Simulation summary

r2SCAN meta-GGA predicts that Os₄Al₁₃ [C2/m, monoclinic] has a density ρ of 7.11 g/cc, a cohesive energy per atom of 5.16 eV/atom and a density of states at the Fermi energy of 0.27 per eV per atom.

PBEsol+DMFT at 600 K, paramagnetic gives MgMnVTe₃ [P6̄m2, hexagonal] (double counting: following, kelvin: 600) an Eg (DMFT, paramagnetic) of 0.7 eV, a largest long-lived local moment of the paramagnet along a single axis from dynamical mean-field theory of 4.8 μB and a largest DMFT instantaneous on-site magnetic moment (z component) of 4.79 μB.

r2SCAN linear response predicts that Cs4MnPF3 [P4/nmm] (transition: Néel) has a paramagnetic Curie temperature θp from linear-response theory of -2106 K and a spin-wave bandwidth (linear response) of 126 meV.

r2SCAN meta-GGA gives Mg5Rh2Pt [P4/mmm] a formation enthalpy of -0.53 eV/atom.